Simulation summary

## Mn2Fe (C2/c, no. 15)
r²SCAN+rVV10 results
D(E) averaged from about 0.2 eV below to about 0.2 eV above E_F: 1.022 states/eV per atom

## Nb6Mo5Pt (C2/m)
r2SCAN results
D(E) averaged from about 0.4 eV below to about 0.4 eV above E_F: 0.561 states/eV per atom

## Ge2Si5C5 (P3m1, no. 156)
PBEsol results
D(E) averaged from about 0.4 eV below to about 0.4 eV above E_F: 0.124 states/eV per atom

## Sc4ZrNi5 (P4/mmm, no. 123)
MACE-MPA-0 (machine-learned potential) results
isotropic shear modulus μ (Hill approximation): 42.62 GPa
Hill-averaged Young's modulus: 113.0 GPa
C11: 170.8 GPa
C12: 71.85 GPa
C13: 77.28 GPa
C33: 179.3 GPa

## HfCoSi (Pnma, no. 62), tungsten-on-hafnium substitution (WHf), 1 in 8
r2SCAN results
substitution energy: 1.2 eV

## Na2CN2 (C2/m), (010) surface, 14.8 Å film
LDA results
calculated E_gap: 2.6 eV

## MgBi2O4 (C2/m, no. 12)
HSE06 results
calculated E_gap: 3.3 eV

## NbRhNi(100) (Amm2, no. 38), 17.3 Å film
MS0 results
calculated E_gap: 0.0 eV

## ordered ZrTe1.5Se0.5 (Cm, no. 8)
r2SCAN results
longitudinal sound velocity v_l (polycrystalline): 3.634 km s⁻¹
speed of sound (shear waves, polycrystal): 2.072 km s⁻¹
Debye characteristic temperature from elastic data: 231.5 K

## ScCo2Ga3 (Cmcm, no. 63)
MACE-MPA-0 (machine-learned potential) results
K_0: 111 GPa

## CsLi2H3O3 (P21/m, no. 11), selenium-on-oxygen substitution (SeO) (site 2 of 3), 1 in 12
DD-r²SCANH results
calculated largest gap near E_F: 5.874 eV
calculated energy gap between occupied and unoccupied states: 5.874 eV

## ordered GaTe0.5S0.5 (P63mc, no. 186)
r²SCAN+D3(BJ) results
a-axis lattice constant: 3.841 Å
c-axis lattice parameter: 16.22 Å
mass per unit volume: 4.794 g/cm³
average distance from each atom to its closest neighbor: 2.463 Å
average spacing between neighboring layers: 8.109 Å

## CdHg2Zn3S6 (P3m1, no. 156), bismuth-on-zinc substitution (BiZn) (site 1 of 3), 1 in 12
r2SCAN results
a-axis lattice constant: 4.005 Å
c-axis lattice parameter: 20.04 Å
mean dopant-site bond length (CN = 4): 2.693 Å
ΔV/V (per-atom volumes): 2.931 %

## Fe8N(101) (I4/mmm, no. 139), 12.4 Å film
r2SCAN results
D(E) averaged from about 0.2 eV below to about 0.2 eV above E_F: 0.524 states/eV per atom
spin polarization P close to the Fermi level: -50.62 %
highest spin moment of any atom: 3.098 μB

## potassium hexafluoronickelate(IV) (K2NiF6) (Fm-3m, no. 225), (110) surface, 11.4 Å film
HSE06 results
calculated E_g (direct): 4.472 eV

## TbVO4 (I41/amd)
HSE06 results
net magnetization: 1.0 μ_B/atom

## Hf6PdAs2 (P31m), Ta substituting for Hf (4-fold site), 1 in 18
r2SCAN results
substitution energy: 0.5 eV

## strontium copper oxychloride (Sr2CuO2Cl2) (I4/mmm, no. 139), iodine-on-chlorine substitution (ICl), 1 in 10
r²SCAN+SOC results
remark: doubtful: it includes the strain energy of another functional's geometry
substitution energy: 1.7 eV

## Zr4Ti2Ge3 (Amm2, no. 38)
SevenNet-l3i5 (machine-learned potential) results
speed of sound (shear waves, polycrystal): 2.284 km s⁻¹
Debye characteristic temperature from elastic data: 285.4 K

## MgLaCuGa (F-43m, no. 216), silver-on-magnesium substitution (AgMg), 1 in 8
r²SCAN+SOC results
D(E) averaged from about 0.4 eV below to about 0.4 eV above E_F: 0.393 states/eV per atom

## Y2AuAg3 (P4mm)
HSE06 results
calculated E_gap: 0.0 eV

## Ge5S2Se2Te (Cm, no. 8), neutral missing germanium atom (VGe) (site 5 of 5), 30-atom cell, from the pure elements
HSE06 results
remark: doubtful: it includes the strain energy of another functional's geometry
formation energy: 0.0 eV

## Ti2Pd2Sn (R-3m, no. 166)
PBEsol results
net magnetization: 0.3 μ_B/atom

## YScTe3 (P21/m, no. 11)
optPBE-vdW results
harmonic mean of the directional hole effective masses: 0.382 m0

## Sr2CN2F2 (P-3m1), (10-11) surface, 9.6 Å film
LDA results
surface formation energy: 0.5 J/m²

## sulfur (S) (P32, no. 145), cobalt at a substitutional site (CoS) (site 2 of 2), 1 in 27
rVV10 results
calculated largest gap near E_F: 0.456 eV
calculated energy gap between occupied and unoccupied states: 0.456 eV
observed: undoped S (native sulfur, Fddd): band gap 2.6 eV (approximate)

## ScCuOS (R-3m, no. 166)
PBEsol results
atomic volume: 13 Å3/atom

## Co4AgSe8(001) (F-43m, no. 216), 10.0 Å film
PBEsol results
calculated E_gap: 0.0 eV

## MgCd3HgO5 (Cm, no. 8)
r2SCAN results
ΔH_f: -1.4 eV atom⁻¹

## BaMg2Ge2(100) (I4/mmm, no. 139), 6.9 Å film
LDA results
work function: 3.1 eV

## CaMo6Te6 (P-6), neutral Te vacancy (site 2 of 2), 26-atom cell, from the pure elements
vdW-DF3-opt1 results
formation energy: 2.6 eV

## cesium selenide (Cs2Se), (010) surface slab, about 10 Å thick, with K for the outermost Cs
HSEsol results
IP: 3.8 eV